DFT results

A Ga atom (bonded to 4 O; to 5 O without the defect; 2.95 Å from the defect) at an O vacancy (charge 0; the missing O was bonded to 3 Ga; nearest metals Ga at 1.3 Å, Ga at 1.7 Å, Ga at 3.0 Å, Ga at 3.2 Å and Ga at 3.3 Å) in Ga2O3 in the amorphous state was studied in DFT (r2SCAN) (remark: such values missed their lab check; a learned potential made the glass; includes a lasting rearrangement of the glass), where its nuclear quadrupole coupling constant C_Q of ⁷¹Ga equals 19.1 MHz and its EFG asymmetry parameter η equals 0.21. Within ωB97X-D3(BJ), gaseous Sc(OMe)3⁻ (doublet, anion of: trimethoxoscandium) is found to have a zero-point vibrational energy (ZPVE) of 3.300 eV. SiH3 on Ni/Si-terminated NiSi(111) with preadsorbed Cp (1.3 nm⁻²) (A = 1.54 nm²) was studied in rev-vdW-DF2 (remark: this method missed its lab check on clean surfaces), where its reaction energy of formation from gaseous SiH4 and gaseous H2 equals -0.91 eV. an isolated pair of neutral Ti and Sr atoms (lowest electronic state found, relative to the separate atoms) was studied in scalar-relativistic ωB97M-V (remark: not checked against measurements), where its E_int at R = 1.2 Å equals 57.23 eV, its E_int at R = 1.3 Å equals 38.55 eV, its E_int at R = 1.4 Å equals 26.15 eV, its E_int at R = 1.5 Å equals 17.81 eV, its E_int at R = 1.6 Å equals 12.21 eV and its E_int at R = 1.8 Å equals 6.059 eV. Within HSE06 on r²SCAN geometries, a Zn atom (bonded to 4 O; 2.76 Å from the defect) at interstitial H (charge -1; as a hydroxyl; nearest metals In at 2.5 Å, Zn at 2.7 Å, Zn at 2.7 Å, Zn at 2.7 Å and Zn at 2.7 Å) in a-In–Ga–Zn–O with cation ratio In:Ga:Zn = 1:1:4 (remark: such values missed their lab check; a learned potential made the glass; metals trap two of the electrons, and in HSE06 such forms are almost never as stable as charge +1; includes a lasting rearrangement of the glass) is found to have a ⁶⁷Zn quadrupolar coupling constant C_Q of 16.9 MHz. Within DFT (r2SCAN), Mo on Ti's site at the stacking fault on (001) in TiSi2 (space group Fddd) (with a shift of 1/4[110], axes b < a < c) (remark: not checked against measurements) is found to have an E_seg at the site nearest the fault plane, negative for binding of -0.079 eV. Within LAK on r²SCAN geometries, an O atom (bonded to 4 In; 3.44 Å from the defect) at interstitial H (charge -1; as a hydroxyl; nearest metals In at 2.4 Å, In at 2.5 Å, In at 2.6 Å, In at 2.8 Å and In at 3.1 Å) in In2O3 in the amorphous state (remark: such values missed their lab check; a learned potential made the glass; the structure isn't a minimum in HSE06; metals trap two of the electrons, and in HSE06 such forms are almost never as stable as charge +1; includes a lasting rearrangement of the glass) is found to have a C_Q(¹⁷O) of 2.77 MHz. Within RPBE//r²SCAN+rVV10, the etch step *HfF4 + *O + HF(g) + H2O(g) → *HfF4-F + *O-H + H2O(g) (HF splitting its H-F bond over HfF4 and O, with H2O as the proton's relay) on amorphous HfO2 with 6.7 F per nm² (at a site where one Hf atom starts bonded to O at 1.96, O at 2.03, O at 2.03, F at 2.16, F at 2.18, F at 2.25, F at 2.43 Å, 1.19 nm² cell) (remark: not checked against measurements; a barrierless path may exist; a higher saddle may lie on the way; one patch of a glass that a learned potential made; one site of one small amorphous model; other bonds change too; the saddle covers only a later part of the step; the surface is metastable, as it has a lower form) is found to have a largest cumulative energy rise from any state to a later one on the reaction and desorption pathway of 0.24 eV. A substitutional antimony impurity at the hafnium site (SbHf) in HfO4Zr (space group No. 65) was studied in DFT (r2SCAN), where its d_min(Sb–O), q = +1 equals 2.00 angstrom and its off-center displacement of Sb (charge state +1) equals 0.00 angstrom. Within r²SCAN+rVV10, the reaction Si-N + NH3 → Si-NH2 + H-N of one molecule with one Si-N bond in Si44N62H26 model of a-SiN:H with 20% hydrogen content (at a typical 1.72 Å bond making Si–N–Si angles of 123° and 147°, target Si bonded to 4 N, leaving N to 3 Si) (remark: not checked against measurements; the glass is a bond-switching model) is found to have an encounter complex energy relative to the infinitely separated molecule and glass of -0.25 eV. gaseous ZrCl(OEt) (name: chloro(ethoxo)zirconium) was studied in PBE0-D3(BJ)//ωB97X-D3(BJ) (remark: not checked against measurements; a ground state's spin is unsure), where its adiabatic ionization energy (AIE) equals 6.35 eV, its electron affinity at the fixed neutral geometry equals 0.76 eV and its electron affinity E(optimized neutral) − E(optimized anion) equals 0.87 eV. Within DFT (r2SCAN), an In atom (bonded to 6 O; to 5 O without the defect; 3.29 Å from the defect) at interstitial H (charge -1; as H on metal; nearest metals In at 1.8 Å, Zn at 2.0 Å, Zn at 2.5 Å, Ga at 3.2 Å and Zn at 3.2 Å) in a-InGaZnO4 (cooling rate 270 K/ps) (remark: not checked against measurements; a learned potential made the glass; usually not the lowest form at this charge; includes a lasting rearrangement of the glass; without the cell's charged background, about 0.2 eV higher per unit of positive charge; with the core hole its sign may differ) is found to have an initial-state contribution to the In 1s binding energy shift from the average over In atoms in the defect-free film of -0.29 eV and an initial-state In 1s core-level binding energy shift relative to the same atom in the defect-free structure of -0.57 eV.